Calculated properties

HSE06 at r2SCAN's lattice gives zinc on a lattice site paired with carbon on a lattice site in diamond cubic elemental silicon (Fd-3m, #227) (charge -1, Cs but nearly C3v symmetry, local vibrational mode: the highest of 3) a harmonic mode frequency ω (64-site supercell, Brillouin zone sampled at one point) of 659 cm-1.
r2SCAN+rVV10 predicts that the band of the C-H stretch of CH2 bonded to C and N (the 3rd highest in wavenumber of 3 such; one mode per cell) at the reacting site after the step Hf(NEtMe)4 → Hf(NEtMe)3* + NEtMe* on adsorbate-free β-Si3N4(0001) surface (cell area 1.5 nm²) (remark: such values missed their lab check in r2SCAN+rVV10; the product may have lower forms) has a harmonic vibrational frequency of 2858 cm-1, an anharmonic wavenumber estimated from a Morse potential of 2710 cm-1 and a harmonic wavenumber ν̃ of the deuterated analogue (D instead of H) of 2088 cm-1.
GGA-PBEsol gives the band of the Si-O stretch of OH bonded to Si (mixed with the motion of the slab's own bonds; the higher in wavenumber of 2 such; one mode per cell) at the reacting site before the step O-H* + SiH2I2 → O-SiH2I* + HI on a-SiO2 (4.1 OH/nm²) (cell area 1.5 nm²) (remark: such values missed their lab check in r2SCAN+rVV10; one small patch, and a learned potential made the glass) a harmonic vibrational frequency of 944 cm-1.
PBEsol at r2SCAN's lattice predicts that an aluminum vacancy paired with oxygen-site nitrogen in α-aluminum(III) oxide (charge +4, C1 symmetry, local vibrational mode: the 3rd highest of 3, mainly a stretch of O-N) (remark: its lab check passed, but had no case like this) has a harmonic frequency of 917 cm-1.
r2SCAN+rVV10 predicts that a gain peak (mostly the O-C stretch of C bonded to Mo and O; the higher in wavenumber of 2 such) in the infrared difference spectrum (after less before, reacting groups only, field normal to the surface, 20 cm-1 line width) of the step Mo(CO)6 → Mo(CO)5* + CO on hydroxylated m-HfO2(-111) with 2.3 terminal and 2.3 bridging OH groups per nm² (cell area 1.3 nm²) (remark: such values missed their lab check in r2SCAN+rVV10; the product may have lower forms) has a harmonic vibrational frequency of 1928 cm-1.